Nb2SnReSe8 (#8), +0.75% [010] uniaxial strain | GAM | mean density of states in a window of roughly ±0.4 eV centred on EF 0.391 states/eV per atom
In5Al2N3As4 (#160) | MS1 | mean density of states in a window of roughly ±0.4 eV centred on EF 0.073 states/eV per atom